First-principles data

* polar orthorhombic (Pca21) Hf0.5Zr0.5O2 with Y on 12.5% of the cation sites and compensating vacancies on 3.12% of the O sites, stress-free, one quasi-random Hf14Zr14Y4O62 cell: r2SCAN meta-GGA mean static permittivity (at fixed strain) 24.7, static permittivity along the long axis a (at fixed strain) 20.8, static permittivity along b (at fixed strain) 24.8, static permittivity along the polar axis c (at fixed strain) 28.6
* HfO2:Sc (6.25 cat%) in the monoclinic P21/c phase with compensating V_O on 1.56% of sites, Hf30Sc2O63 SQS supercell, one configuration, matched to the polar phase's (001) plane at +2% biaxial strain, own lowest-energy orientation: r2SCAN meta-GGA (remark: not checked against measurements) mean static permittivity (at fixed strain) 17.5, static permittivity normal to the film (at fixed strain, with its long axis in the film's plane and its twofold axis in the film's plane) 19.6, mean optical permittivity 4.50, lowest principal static permittivity (at fixed strain) 14.9, middle principal static permittivity (at fixed strain) 17.8, highest principal static permittivity (at fixed strain) 19.6
* Hf0.5Zr0.5O2:Ba (3.12 cat%) in the monoclinic P21/c phase with compensating V_O on 1.56% of sites, no applied stress, one SQS realization with cell contents Zr16Hf15BaO63: DFT-LDA mean static permittivity (at fixed strain) 18.8, lowest principal static permittivity (at fixed strain) 15.4, middle principal static permittivity (at fixed strain) 19.9, highest principal static permittivity (at fixed strain) 20.9
* tetragonal (P42/nmc) Hf0.5Zr0.5O2 with Sc on 6.25% of the cation sites and compensating vacancies on 1.56% of the O sites, clamped to the polar phase's (111) plane at -1% biaxial strain, in its own lowest orientation, one quasi-random Hf15Zr15Sc2O63 cell: r2SCAN+rVV10 (remark: this method missed its lab check) mean static permittivity (at fixed strain) 44.4, static permittivity normal to the film (at fixed strain, with its fourfold axis at about 55° to the film's normal) 54.5, lowest principal static permittivity (at fixed strain) 19.6, middle principal static permittivity (at fixed strain) 45.2, highest principal static permittivity (at fixed strain) 68.3
* polar orthorhombic (Pca21) HfO2 with Si on 6.25% of the cation sites and uncompensated vacancies on 1.56% of the O sites, stress-free, one quasi-random Hf30Si2O63 cell: DFT (PBEsol) (remark: not checked against measurements) mean static permittivity (at fixed strain) 24.0, mean optical permittivity 5.29, static permittivity along the long axis a (at fixed strain) 19.9, static permittivity along b (at fixed strain) 26.8, static permittivity along the polar axis c (at fixed strain) 25.2
* monoclinic (P21/c) ZrO2 with Si on 6.25% of the cation sites, with the dopants filling adjacent cation planes in turn, normal to the polar phase's c axis, stress-free, Zr30Si2O64 cell: r2SCAN+rVV10 (remark: the monoclinic phase is strongly distorted) mean static permittivity (at fixed strain) 18.9, lowest principal static permittivity (at fixed strain) 16.1, middle principal static permittivity (at fixed strain) 19.0, highest principal static permittivity (at fixed strain) 21.7
* polar orthorhombic (Pca21) HfO2 with Si on 6.25% of the cation sites, (001) film at -1% biaxial strain, one quasi-random Hf30Si2O64 cell: r2SCAN meta-GGA (remark: not checked against measurements) mean static permittivity (at fixed strain) 23.6, static permittivity normal to the film (at fixed strain) 26.6, mean optical permittivity 4.62, static permittivity along the long axis a (at fixed strain) 18.4, static permittivity along b (at fixed strain) 25.9, static permittivity along the polar axis c (at fixed strain) 26.6
* tetragonal (P42/nmc) Hf0.5Zr0.5O2:Sr with Sr at a cation-site fraction of 3.12% and compensating V_O at an O-site fraction of 1.56%, Zr16Hf15SrO63 SQS supercell, one configuration, matched to the polar phase's (001) plane at -3% biaxial strain, own lowest-energy orientation: r2SCAN+rVV10 (remark: this method missed its lab check) mean static permittivity (at fixed strain) 46.4, static permittivity normal to the film (at fixed strain, with its fourfold axis along the film's normal) 20.3, lowest principal static permittivity (at fixed strain) 20.0, middle principal static permittivity (at fixed strain) 50.0, highest principal static permittivity (at fixed strain) 69.3
* rock-salt MgO with 1 Be for Mg in 16 formula units, (111) film clamped to the lattice of NbN, space group Cm, pseudocubic axes a ≤ b ≤ c, single domain at 0 K and fixed strain: DFT-LDA (remark: the same calculation in r2SCAN+rVV10 missed its lab check; r2SCAN+rVV10 misses the rise in permittivity seen in real (Be,Mg)O films) mean static permittivity 12.3, static permittivity normal to the film 12.0, static permittivity along a 11.8, static permittivity along b 12.5, static permittivity along c 12.5
* polar orthorhombic (Pca21) HfO2 with Gd on 6.25% of the cation sites and compensating vacancies on 1.56% of the O sites, (111) film at +1% biaxial strain, one quasi-random Hf30Gd2O63 cell: DFT (PBEsol) (remark: not checked against measurements) mean static permittivity (at fixed strain) 23.8, static permittivity normal to the film (at fixed strain) 22.8, mean optical permittivity 5.08, static permittivity along the long axis a (at fixed strain) 20.7, static permittivity along b (at fixed strain) 25.7, static permittivity along the polar axis c (at fixed strain) 25.0
* polar orthorhombic (Pca21) ZrO2 with Ba on 3.12% of the cation sites and compensating vacancies on 1.56% of the O sites, (001) film at -1% biaxial strain, one quasi-random Zr31BaO63 cell: r2SCAN+rVV10 (remark: not checked against measurements) mean static permittivity (at fixed strain) 24.4, static permittivity normal to the film (at fixed strain) 27.1, mean optical permittivity 5.03, static permittivity along the long axis a (at fixed strain) 21.1, static permittivity along b (at fixed strain) 24.9, static permittivity along the polar axis c (at fixed strain) 27.1
* tetragonal (P42/nmc) HfO2 with Y on 6.25% of the cation sites, compensating vacancies on 1.56% of the O sites and uncompensated vacancies on 1.56% of the O sites, stress-free, one quasi-random Hf30Y2O62 cell: r2SCAN+rVV10 (remark: this method missed its lab check; the tetragonal cell is distorted, and is tetragonal only on average; the atoms moved further after the cell was relaxed, which leaves some stress) mean static permittivity (at fixed strain) 32.9, lowest principal static permittivity (at fixed strain) 20.3, middle principal static permittivity (at fixed strain) 34.8, highest principal static permittivity (at fixed strain) 43.6
* Ruddlesden-Popper Ba2ZrO4, (001) film at +2% biaxial strain, space group P42/ncm, the ideal Ruddlesden-Popper cell's axes a ≤ b, single domain at 0 K and fixed strain: r2SCAN+rVV10 with PBEsol's Born charges and ε∞ (remark: not checked against measurements) mean static permittivity 50.4, static permittivity normal to the film 18.2, static permittivity along a 66.5, static permittivity along b 66.5, static permittivity along c 18.2
* monoclinic (P21/c) ZrO2 with Y on 12.5% of the cation sites, Ti on 6.25% of the cation sites and compensating vacancies on 3.12% of the O sites, stress-free, one quasi-random Zr26Y4Ti2O62 cell: r2SCAN+rVV10 mean static permittivity (at fixed strain) 20.5, lowest principal static permittivity (at fixed strain) 16.5, middle principal static permittivity (at fixed strain) 21.0, highest principal static permittivity (at fixed strain) 24.0
* Bi-substituted polar orthorhombic HfO2 with Bi on 6.25% of cation sites and 1.56% of the O sites vacant to compensate it, no applied stress, one SQS realization with cell contents Hf30Bi2O63: HSE06 hybrid DFT mean static permittivity (at fixed strain) 22.0, static permittivity along the long axis a (at fixed strain) 19.7, static permittivity along b (at fixed strain) 23.0, static permittivity along the polar axis c (at fixed strain) 23.4
* undoped tetragonal ZrO2 (P42/nmc) with charge-uncompensated vacancies on 3.12% of O sites, Zr32O62 cell, energetically most favorable orientation of this phase when held to the polar phase's (111) plane at +2% equibiaxial strain: DFT-LDA (remark: the same calculation in r2SCAN+rVV10 missed its lab check; functionals disagree widely) mean static permittivity (at fixed strain) 48.5, static permittivity normal to the film (at fixed strain, with its fourfold axis at about 55° to the film's normal) 31.0, lowest principal static permittivity (at fixed strain) 19.6, middle principal static permittivity (at fixed strain) 41.2, highest principal static permittivity (at fixed strain) 84.9
* 8-formula-unit CaTiO3 perovskite supercell with 2 Sn substituted for Ti, one special quasirandom structure, stress-free geometry, space group P21, pseudocubic a ≤ b ≤ c, mechanically clamped single domain at 0 K: r2SCAN+rVV10 with PBEsol's Born charges and ε∞ (remark: this method missed its lab check; a very soft mode makes the permittivity uncertain along one axis; functionals disagree over twofold along one direction; r2SCAN+rVV10 overestimates undoped CaTiO3's permittivity) mean static permittivity 234, static permittivity along a 113, static permittivity along b 439, static permittivity along c 151
* Sr-substituted polar orthorhombic HfO2 with Sr on 3.12% of cation sites and 1.56% of the O sites vacant to compensate it, (111) film, -3% epitaxial strain, one Hf31SrO63 SQS supercell: r2SCAN+rVV10 (remark: not checked against measurements) mean static permittivity (at fixed strain) 20.1, static permittivity normal to the film (at fixed strain) 22.2, mean optical permittivity 4.71, static permittivity along the long axis a (at fixed strain) 17.7, static permittivity along b (at fixed strain) 20.3, static permittivity along the polar axis c (at fixed strain) 22.2
* m-phase ZrO2 (P21/c) containing scandium at 6.25% and vanadium at 6.25% of all cations, no applied stress, one SQS realization with cell contents Zr28Sc2V2O64: r2SCAN+rVV10 mean static permittivity (at fixed strain) 21.7, lowest principal static permittivity (at fixed strain) 16.6, middle principal static permittivity (at fixed strain) 23.5, highest principal static permittivity (at fixed strain) 25.0
* HfO2:Gd (12.5 cat%) in the monoclinic P21/c phase with compensating V_O on 3.12% of sites, Hf28Gd4O62 SQS supercell, one configuration, matched to the polar phase's (111) plane at +2% biaxial strain, own lowest-energy orientation: DFT (PBEsol) (remark: not checked against measurements) mean static permittivity (at fixed strain) 19.1, static permittivity normal to the film (at fixed strain, with its long axis at about 55° to the film's normal, its twofold axis at about 55° to the film's normal and the normal within its obtuse angle) 19.5, mean optical permittivity 4.98, lowest principal static permittivity (at fixed strain) 16.4, middle principal static permittivity (at fixed strain) 19.8, highest principal static permittivity (at fixed strain) 21.0
* yttrium-doped tetragonal ZrO2 (P42/nmc) with a dopant cation fraction of 6.25%, compensating oxygen vacancies at a site fraction of 1.56% and the dopants filling neighboring cation planes one by one along the polar phase's c direction, Zr30Y2O63 cell at its equilibrium lattice parameters: r2SCAN+rVV10 (remark: this method missed its lab check) mean static permittivity (at fixed strain) 40.5, lowest principal static permittivity (at fixed strain) 20.7, middle principal static permittivity (at fixed strain) 49.5, highest principal static permittivity (at fixed strain) 51.3
* monoclinic (P21/c) ZrO2 with Ga on 12.5% of the cation sites and Ta on 12.5% of the cation sites, stress-free, one quasi-random Zr24Ga4Ta4O64 cell: r2SCAN meta-GGA mean static permittivity (at fixed strain) 21.2, lowest principal static permittivity (at fixed strain) 17.7, middle principal static permittivity (at fixed strain) 21.7, highest principal static permittivity (at fixed strain) 24.0
* monoclinic (P21/c) HfO2 with uncompensated vacancies on 1.56% of the O sites, clamped to the polar phase's (111) plane at +2% biaxial strain, in its own lowest orientation, Hf32O63 cell: DFT-LDA (remark: not checked against measurements) mean static permittivity (at fixed strain) 18.6, static permittivity normal to the film (at fixed strain, with its long axis at about 55° to the film's normal, its twofold axis at about 55° to the film's normal and the normal within its obtuse angle) 19.3, mean optical permittivity 5.34, lowest principal static permittivity (at fixed strain) 15.4, middle principal static permittivity (at fixed strain) 19.8, highest principal static permittivity (at fixed strain) 20.6
* polar orthorhombic HfO2 (space group Pca2_1) with 12.5% of the cations replaced by Gd and 12.5% by Nb, no applied stress, one SQS realization with cell contents Hf24Gd4Nb4O64: r2SCAN meta-GGA mean static permittivity (at fixed strain) 25.5, static permittivity along the long axis a (at fixed strain) 21.5, static permittivity along b (at fixed strain) 28.0, static permittivity along the polar axis c (at fixed strain) 27.0